DFT results

## Sr2LaGeN (space group Pnma), temperature: 300, bands: hse06, doping: 20
Boltzmann transport at a constant relaxation time (r2SCAN's bands fitted to HSE06's, with spin-orbit coupling) results
S (n-type, 10²⁰ cm⁻³, 300 K, constant τ): -142 μV K⁻¹
transport effective mass of electrons for n = 10²⁰ cm⁻³ at 300 K: 0.67 mₑ
complexity factor Nv*K* at an electron doping level of 10²⁰ cm⁻³ and T = 300 K: 2.5
peak thermoelectric power factor (PF) for electrons at 300 K with a constant relaxation time of 10 fs: 8.6 μW/(cm K²)
(S²σ)_max for electron doping along the highest-PF axis (CRTA, τ = 10 fs, T = 300 K): 12.5 μW/(cm K²)
peak σS² along the most favorable axis relative to σS² along the least favorable axis at equal n-type doping (300 K): 4.2

## Ac2BiO2 (space group Cmce), temperature: 300, bands: hse06, doping: 20
Boltzmann transport at a constant relaxation time (r2SCAN's bands fitted to HSE06's, with spin-orbit coupling) results
S (n-type, 10²⁰ cm⁻³, 300 K, constant τ): -207 μV K⁻¹
transport effective mass of electrons for n = 10²⁰ cm⁻³ at 300 K: 0.62 mₑ
complexity factor Nv*K* at an electron doping level of 10²⁰ cm⁻³ and T = 300 K: 6.7
peak thermoelectric power factor (PF) for electrons at 300 K with a constant relaxation time of 10 fs: 20.6 μW/(cm K²)
(S²σ)_max for electron doping along the highest-PF axis (CRTA, τ = 10 fs, T = 300 K): 33.9 μW/(cm K²)
peak σS² along the most favorable axis relative to σS² along the least favorable axis at equal n-type doping (300 K): 18.7